{"compound": "Zn3S2Te", "space_group": "P63mc", "system": "As substituting for Te, 1 in 6", "method": "r²SCAN", "remark": "doubtful", "net magnetic moment of the simulation cell (spin only) [Bohr magnetons]": 0.211, "largest single-site spin moment (m_max) [Bohr magnetons]": 0.045}
{"compound": "NbVO₄", "space_group": "Pmma, no. 51", "system": "Hf_V center, 1 out of 4", "method": "mBEEF", "net magnetic moment of the simulation cell (spin only) [Bohr magnetons]": 7, "largest single-site spin moment (m_max) [Bohr magnetons]": 1.827}
{"compound": "MnCd₄Se₄Te", "space_group": "I-4, no. 82", "system": "neutral Te_Se center, simulation box of 30 atoms", "method": "GGA-PBEsol", "net magnetic moment of the simulation cell (spin only) [Bohr magnetons]": 15, "largest single-site spin moment (m_max) [Bohr magnetons]": 4.205}
{"compound": "AgAuCl₄ (silver tetrachloroaurate)", "system": "neutral V_Cl center (2-fold site) in a sheet, simulation box of 36 atoms", "method": "GGA-PBEsol", "net magnetic moment of the simulation cell (spin only) [Bohr magnetons]": 1, "largest single-site spin moment (m_max) [Bohr magnetons]": 0.312}
{"compound": "GaIn₅TeSe₅", "space_group": "P3m1, no. 156", "system": "Cd_Ga center, 1 out of 4", "method": "r2SCAN+rVV10", "net magnetic moment of the simulation cell (spin only) [Bohr magnetons]": 0.987, "largest single-site spin moment (m_max) [Bohr magnetons]": 0.087}
{"compound": "MnSbTe", "system": "neutral V_Sb center in a sheet, simulation box of 36 atoms", "method": "HSE03", "net magnetic moment of the simulation cell (spin only) [Bohr magnetons]": 39.32, "largest single-site spin moment (m_max) [Bohr magnetons]": 3.947}
{"compound": "SnSi3", "space_group": "P-4m2", "system": "neutral Si vacancy (site 3 of 5), 24-atom cell", "method": "HSE", "remark": "doubtful", "net magnetic moment of the simulation cell (spin only) [Bohr magnetons]": 0.000}
{"compound": "A-type lanthana", "system": "Si_O center (6-fold site), 11.1% Si substitution", "method": "r²SCAN", "net magnetic moment of the simulation cell (spin only) [Bohr magnetons]": 2}
{"compound": "2H-tin(IV) sulfide", "space_group": "P-3m1, no. 164", "system": "Au_Sn center, 1 out of 9", "method": "OFR2", "remark": "doubtful", "net magnetic moment of the simulation cell (spin only) [Bohr magnetons]": 0.333, "largest single-site spin moment (m_max) [Bohr magnetons]": 0.074}
{"compound": "CuSiO₃ (copper metasilicate)", "space_group": "Pmma, no. 51", "system": "vanadium substitutional on Cu, 12.5% V substitution", "method": "rVV10", "remark": "not the ground state", "net magnetic moment of the simulation cell (spin only) [Bohr magnetons]": 7.96, "largest single-site spin moment (m_max) [Bohr magnetons]": 1.547}
{"compound": "VCa₂O₃", "space_group": "Immm, no. 71", "system": "Cl_O center (site 1 of 2), 1 out of 24", "method": "AM05", "net magnetic moment of the simulation cell (spin only) [Bohr magnetons]": 1, "largest single-site spin moment (m_max) [Bohr magnetons]": 2.862}
{"compound": "Al₃Ga₄P₇", "space_group": "I-4m2, no. 119", "system": "Si_P center (site 3 of 4), 14.3% Si substitution", "method": "N12", "remark": "doubtful", "net magnetic moment of the simulation cell (spin only) [Bohr magnetons]": 0.201, "largest single-site spin moment (m_max) [Bohr magnetons]": 0.049}
{"compound": "MnYGeO₅", "space_group": "P-1, no. 2", "system": "Sb_Ge center, 1 out of 4", "method": "GGA-PBEsol", "net magnetic moment of the simulation cell (spin only) [Bohr magnetons]": 1, "largest single-site spin moment (m_max) [Bohr magnetons]": 3.960}
{"compound": "Sr₂Nb₂O₇ (strontium pyroniobate)", "space_group": "C2/m, no. 12", "system": "neutral V_Sr center, simulation box of 33 atoms", "method": "r²SCAN", "net magnetic moment of the simulation cell (spin only) [Bohr magnetons]": 2, "largest single-site spin moment (m_max) [Bohr magnetons]": 0.770}
{"compound": "ilmenite-type ZnSiO3", "space_group": "R-3", "system": "Cr substituting for Si, 1 in 8", "method": "optPBE-vdW", "net magnetic moment of the simulation cell (spin only) [Bohr magnetons]": 2.001, "largest single-site spin moment (m_max) [Bohr magnetons]": 1.983}
{"compound": "Li₂SiTeO₆", "space_group": "R3, no. 146", "system": "neutral V_Li center (6-fold site), simulation box of 70 atoms", "method": "MS-PBEl", "net magnetic moment of the simulation cell (spin only) [Bohr magnetons]": 1, "largest single-site spin moment (m_max) [Bohr magnetons]": 0.090}
{"compound": "Al₄Ga₃P₄As₃", "space_group": "R3m, no. 160", "system": "S_P center (site 2 of 4), 1 out of 12", "method": "GGA-PBEsol", "remark": "doubtful", "net magnetic moment of the simulation cell (spin only) [Bohr magnetons]": 0.341, "largest single-site spin moment (m_max) [Bohr magnetons]": 0.019}
{"compound": "HfSn3S7Se", "space_group": "Cm", "system": "As substituting for S (site 5 of 7), 1 in 14", "method": "r2SCAN+D3(BJ)", "net magnetic moment of the simulation cell (spin only) [Bohr magnetons]": 1, "largest single-site spin moment (m_max) [Bohr magnetons]": 0.433}
{"compound": "N2S3Cl2", "system": "As substituting for S (site 3 of 3) in a sheet, 1 in 15", "method": "GGA-PBEsol", "net magnetic moment of the simulation cell (spin only) [Bohr magnetons]": 1, "largest single-site spin moment (m_max) [Bohr magnetons]": 0.122}
{"compound": "NbLa₃O₇", "space_group": "Cmcm, no. 63", "system": "Ce_La center (4-fold site), 1 out of 12", "method": "PBEsol+SOC", "remark": "doubtful: the moment doesn't fit the electron count, so bands are partly filled on this k-mesh", "net magnetic moment of the simulation cell (spin only) [Bohr magnetons]": 0.734, "largest single-site spin moment (m_max) [Bohr magnetons]": 0.679, "maximum absolute local orbital moment [Bohr magnetons]": 0.511}
{"compound": "InAsS₄", "space_group": "I-4, no. 82", "system": "Ge_As center, 1 out of 5", "method": "MS0", "net magnetic moment of the simulation cell (spin only) [Bohr magnetons]": 0.997, "largest single-site spin moment (m_max) [Bohr magnetons]": 0.111}
{"compound": "Ni₇Cr", "space_group": "P-6m2, no. 187", "system": "Co_Ni center (site 3 of 3), 1 out of 21", "method": "HISS", "remark": "doubtful: the cells may be in different spin or electronic states, so their differences needn't come from the stated change", "net magnetic moment of the simulation cell (spin only) [Bohr magnetons]": 29.88}
{"compound": "TlMgCsF₄", "space_group": "I4mm, no. 107", "system": "neutral V_F center (2-fold site), simulation box of 35 atoms", "method": "LDA", "remark": "doubtful", "net magnetic moment of the simulation cell (spin only) [Bohr magnetons]": 0.007, "largest single-site spin moment (m_max) [Bohr magnetons]": 0.001}
{"compound": "Ruddlesden-Popper ZrBa₂O₄", "system": "vanadium substitutional on Zr, 1 out of 5", "method": "PBEsol+SOC", "net magnetic moment of the simulation cell (spin only) [Bohr magnetons]": 1, "largest single-site spin moment (m_max) [Bohr magnetons]": 0.896, "maximum absolute local orbital moment [Bohr magnetons]": 0.026}